With MACE-MPA-0 (machine-learned potential), we obtain for La2Hf2O5Se2 (I4/mmm) (remark: without LO-TO splitting) a highest phonon wavenumber at q = 0 (without LO–TO splitting) of 831 1/cm.

Calculations on CrPd3Au (001) (C2/c) (4.5 Å film) with PBEsol (remark: not the ground state) yield a DOS within ~0.2 eV of E_F of 1.092 states/eV per atom, a DOS spin polarization near E_F of 63.74 % and a maximum atom-resolved spin moment of 3.293 μ_B.

Calculations on Rb3CrH6 (Fm-3m) with optB86b-vdW+SOC yield a maximum atom-resolved spin moment of 2.915 μ_B and a maximum absolute site-resolved orbital moment m_orb of 0.017 μ_B.

With r2SCAN+SOC, we obtain for CaScPt2Al (100) (I-4m2) (6.2 Å film) a surface formation energy of 1.24 J m-2.